Computed values

## Ba2Pt3AuIn4 (space group P-4m2, no. 115)
r2SCAN results
field gradient's asymmetry (Ba): 0.22
field gradient Vzz (Au): 23.5 ×10²¹ V/m²
field gradient's asymmetry (Au): 0.00

## SrSn(PO4)2 (space group C2/c, no. 15), Al on the Sn site (Al_Sn), in the growth that favours it most
r2SCAN with HSE06 band edges results
remark: further charges may be stable
formation energy with Fermi level at valence band top (charge 0): 1.21 eV

## LaYPtAu (space group Amm2), 197Au Mössbauer spectrum
r2SCAN results
quadrupole splitting (Au): 2.15 mm/s
field gradient Vzz (Au): 20.2 ×10²¹ V/m²
field gradient's asymmetry (Au): 0.19

## YCu3O4 (space group Pm-3n, no. 223)
r2SCAN results
Curie Weiss temperature: 7.5 K

## La5Ir2O12 (space group C2/m, no. 12), 193Ir Mössbauer parameters
r2SCAN results
quadrupole splitting (Ir): -2.06 mm/s
field gradient Vzz (Ir): -13.2 ×10²¹ V/m²
field gradient's asymmetry (Ir): 0.24

## La4Ag2S (space group C2/m)
r2SCAN results
field gradient's asymmetry (Ag): 0.07
field gradient Vzz (S): 0.66 ×10²¹ V/m²
field gradient's asymmetry (S): 0.40
quadrupole coupling size (S): 1.10 MHz
highest NQR line (S): 0.566 MHz

## CeHf7O16 (space group P1, no. 1)
GW (G0W0 from r2SCAN) results
theoretical band gap: 3.92 eV

## Ra2CaPtO6 (space group Fm-3m, no. 225)
HSE06 results
theoretical band gap: 0.72 eV

## Sr2IrAgC (space group P4/mmm, no. 123)
r2SCAN results
field gradient Vzz (Ir): -89.8 ×10²¹ V/m²
field gradient's asymmetry (Ir): 0.00

## Y2Au6Zn (space group P-3m1, no. 164)
r2SCAN results
quadrupole coupling size (Zn): 0.194 MHz
highest NQR line (Zn): 0.058 MHz

## CdCN2 (space group R-3m, no. 166), Cd-on-N antisite defect (Cd_N)
r2SCAN with HSE06 band edges results
remark: further charges may be stable
unpaired electrons (charge -2): 1

## ordered AuBSe0.5S1.5 (space group C2, no. 5)
r2SCAN results
quadrupole coupling size (B): 0.287 MHz

## CaMgAu (space group Pnma)
r2SCAN results
field gradient Vzz (Au): -14.0 ×10²¹ V/m²
field gradient's asymmetry (Au): 0.83
quadrupole coupling size (Au): 185 MHz
highest NQR line (Au): 102 MHz

## Co2NiInN (space group P4/mmm, no. 123)
r2SCAN results
shear modulus: 55.2 GPa
Young's modulus: 152 GPa
universal anisotropy index: 2.7

## Ca3Au2Zn2As4 (space group P-3m1)
r2SCAN results
field gradient Vzz (Au): 45.9 ×10²¹ V/m²
field gradient's asymmetry (Au): 0.00
quadrupole coupling size (Au): 608 MHz
highest NQR line (Au): 304 MHz

## TiNiSi-type MnNiSi
r2SCAN + SOC results
magnetic anisotropy constant: 0.033 MJ/m³
magnetic anisotropy energy: 0.0074 meV per magnetic atom
magnetic anisotropy field: 0.084 T
magnetic hardness parameter: 0.21
bound on the energy product: 61 kJ/m³

## Ba2MgB6O12 (space group R-3), interstitial O
r2SCAN with HSE06 band edges results
remark: further charges may be stable
zero phonon line (electron capture at charge 0): 4.39 eV

## Sr5Si2Sb (space group I4/mcm, no. 140)
r2SCAN results
formation energy: -0.76 eV per atom

## YCuAuGa2 (space group P4/nmm, no. 129)
r2SCAN results
field gradient Vzz (Au): -7.23 ×10²¹ V/m²
field gradient's asymmetry (Au): 0.00
quadrupole coupling size (Au): 95.7 MHz
highest NQR line (Au): 47.8 MHz

## CaLaV2O6 (space group Pm, no. 6)
r2SCAN+U shifted to the HSE06 gap results
direct absorption at 589 nm: 44 per μm

## Mn2P (space group P4/nmm, no. 129)
r2SCAN + SOC results
magnetic anisotropy constant: -0.50 MJ/m³
magnetic anisotropy energy: -0.059 meV per magnetic atom

## GaTiSbO6 (space group P42nm, no. 102)
r2SCAN + SOC results
undoped Seebeck coefficient (900 K): -166 μV/K

## Lu3Co (space group Pnma)
r2SCAN + SOC results
magnetic anisotropy constant: 0.23 MJ/m³
magnetic anisotropy energy: 0.13 meV per magnetic atom

## Y2CoOs3 (space group R-3m)
r2SCAN + SOC results
orbital moments (spins along c, Y): -0.017 μB
orbital moments (spins along a, Y): -0.007 μB